{"compound": "gaseous CoI(CO)2⁻", "system": "doublet, anion of: dicarbonyliodocobalt", "method": "ωB97X-D3(BJ)", "Hirshfeld partial charge on cobalt [e]": -0.14, "Hirshfeld partial charge on iodine [e]": -0.45, "Hirshfeld charge per carbonyl ligand [e]": -0.21, "Hirshfeld spin density on Co": 1.16, "Hirshfeld spin density on I": 0.08, "spin population of each coordinated CO from Hirshfeld analysis": -0.12}
{"compound": "gaseous Mg(MeCp)2", "method": "PBE0-D3(BJ)", "d_min(Mg-C), central atom to ligand [Å]": 2.310, "largest Mg-C separation between central Mg and a ligand C [Å]": 2.336, "q_IAO of the central Mg [e]": 1.79, "Bader charge of the central Mg atom [e]": 1.71}
{"compound": "h-BN-like GaN with 8.33% La substitution on the cation sublattice, layers constrained to be planar", "system": "zero pressure, one Ga44La4N48 SQS", "method": "GGA-PBEsol", "remark": "not checked against measurements", "energy relative to the wurtzite-type (B4) structure [meV per formula unit]": 406.9}
{"compound": "sinoite (Si2N2O)", "system": "complex formed by a N antisite on the O site and an O vacancy (N_O–V_O), Cs geometry, charge q = -1", "method": "r²SCAN", "remark": "the structure may be metastable in r2SCAN", "average N–Si bond length over 2 bonds to the defect N [Å]": 1.623, "net integrated spin magnetization [μ_B]": 0}
{"compound": "Si-O bond breaking by NH3(aq) in SiO2 modeled as a Si(OSiH3)(OH)2-OSiH3 cluster", "system": "3 extra explicit H2O, [etchant] = 1 M, associative pathway", "method": "PBE0-D3(BJ)/SMD//B3LYP-D4", "remark": "this method missed its lab check", "Int3 adduct free energy vs. free reactants (25 °C) [kJ mol⁻¹]": 105.3, "free energy of the Si–O bond-breaking transition state TS4 relative to the isolated reactants at 25 °C [kJ mol⁻¹]": 115.6, "Gibbs free energy of the product complex relative to the separated reactants at 25 °C [kJ mol⁻¹]": 55.8}
{"compound": "wurtzite AlN with Li on 4.17% of the cation sites and Ti on 8.33% of the cation sites", "system": "stress-free, one quasi-random Al42Ti4Li2N48 cell", "method": "r²SCAN", "static k value perpendicular to the c-axis at fixed strain": 8.59, "static dielectric constant along c at fixed strain": 10.53}
{"compound": "β-Si3N4(0001) with NH2 at 6.0 × 10¹⁴ cm⁻² and NH at 6.0 × 10¹⁴ cm⁻²", "system": "reaction N-H* + SiH2(NEt2)2 → N-SiH(NEt2)2* + H2 (first ligand exchange), computational cell spanning 1.50 nm^2", "method": "HSE06-D3(BJ)//r2SCAN+rVV10", "remark": "not checked against measurements", "E(pre-reaction complex) − E(surface) − E(gas-phase reactant) [eV]": -0.77, "energy of reaction ΔEr (reactants and products both separated) [eV]": -0.99, "overall reaction energy at the most favourable site found (isolated reactants → isolated products) [eV]": -1.20, "reaction energy from isolated reactants to adsorbed products (before desorption) [eV]": -1.06, "E_des of the gas-phase product [eV]": 0.08}
{"compound": "amorphous In-Ga-O with In:Ga = 1:2", "system": "O atom (bonded to 1 In and 2 Ga; 3.46 Å from the defect) at an O vacancy (charge 0; the missing O was bonded to 2 In and 2 Ga; nearest metals Ga at 1.5 Å, In at 1.9 Å, In at 2.3 Å, Ga at 2.5 Å and Ga at 3.4 Å)", "method": "HSE06 on r2SCAN geometries", "remark": "such values missed their lab check; a learned potential made the glass", "¹⁷O quadrupole coupling C_Q (eQV_zz/h) [MHz]": 2.69}
{"compound": "a-In–Ga–Zn–O with cation ratio In:Ga:Zn = 2:1:3", "system": "O atom (bonded to 2 In and 2 Zn; 3.20 Å from the defect) at interstitial H (charge -1; as H on metal; nearest metals Zn at 1.6 Å, Zn at 1.9 Å, Zn at 2.8 Å, Zn at 3.0 Å and In at 3.1 Å)", "method": "HSE06 on r2SCAN geometries", "remark": "such values missed their lab check; a learned potential made the glass; the structure isn't a minimum in HSE06; usually not the lowest form at this charge", "¹⁷O quadrupole coupling C_Q (eQV_zz/h) [MHz]": -2.54}
{"compound": "the reaction Al(C2H5)3* → Al(C2H5)2* + C2H5* on Al-terminated RuAl(100) precovered with 14.9 Al per nm²", "system": "1.07 nm² cell", "method": "harmonic transition-state theory on RPBE//rev-vdW-DF2", "remark": "the layer is metastable; no saddle, as the path falls straight to the products; may be too fast, as any rise to the separated fragments isn't counted", "log10 of the reactive sticking probability at 300 °C": -4.8}
{"compound": "4H-SiC(0001):H (one Si–H bond per topmost Si)", "system": "tetrakis(dimethylamido)hafnium adsorbed, 0.98 nm² periodic slab model", "method": "r2SCAN+rVV10", "remark": "on the hexagonally stacked one of this polytype's two terraces", "change in the cell's dipole moment on adsorption (positive if its positive end points outward) [e Å]": 0.03, "zero-point energy correction to the adsorption energy [eV]": 0.03, "ΔS_ads^harm at 250 °C, 1 bar [J/(mol K)]": -215}
{"compound": "rutile-phase TiO2 containing 2 Y in place of Ti and 1 vacant O site per 8 formula units", "system": "lowest-energy configuration found, (101) film coherently strained to RuO2, space group P1, ideal rutile axes", "method": "GGA-PBEsol", "remark": "not checked against measurements; the rutile cell is partly reconstructed; undoped rutile TiO2 comes out much too soft; includes local shifts around the defects", "site-averaged Ti polar displacement δa [Å]": 0.081, "mean Ti polar displacement ⟨ub⟩ [Å]": 0.139, "mean Ti polar displacement ⟨uc⟩ [Å]": 0.047}
{"compound": "Y-substituted polar orthorhombic ZrO2 with Y on 6.25% of cation sites and 1.56% of the O sites vacant to compensate it", "system": "film orientation (111), biaxial strain +1%, one Zr30Y2O63 SQS, switching path: uniform, via Pbcm, oxygen through the cation planes", "method": "GGA-PBEsol", "remark": "the same calculation in r2SCAN+rVV10 missed its lab check; real films switch at far lower fields", "intrinsic Ec from the steepest slope of the path (forward) [MV/cm]": 16.7, "Ec (intrinsic, max. path slope, backward) [MV/cm]": 15.5}
{"compound": "the gas-phase ion-pair formation e⁻ + AlH(OH2) → AlH⁻ + H2O⁺ + e⁻", "method": "B2GP-PLYP-D3(BJ)//ωB97X-D3(BJ)", "remark": "not checked against measurements; a structure keeps a stray imaginary mode", "thermodynamic energy threshold E_thr at 0 K [eV]": 12.71}
{"compound": "aqueous half-reaction [Ce(C4H4O6)(H2O)6]²⁺ + e⁻ ⇌ [Ce(C4H4O6)(H2O)6]⁺", "system": "ligand, in any protonation state: L-tartrate", "method": "ωB97M-V/C-PCM//B3LYP-D4 with no outer waters and a literature proton hydration energy", "remark": "the same calculation in ωB97M-V/SMD missed its lab check", "standard reduction potential E° versus the standard hydrogen electrode [V]": 2.34}
{"compound": "α-Al2O3", "space_group": "R-3c", "system": "Br on O's site, net spin 1 μB at charge +4 and 2 μB at charge +3, in a metastable form at charge +3", "method": "DD-r2SCAN", "remark": "it has rearranged away from the named sites; one charge is never the lowest (negative U); the spin is unsure; an unsure charge correction", "mass-weighted structural difference ΔQ = (Σ mi ΔR_i²)^½ between charge states +4 and +3 [amu^½ Å]": 4.40, "maximum atomic displacement between charge states +4 and +3 [Å]": 0.46}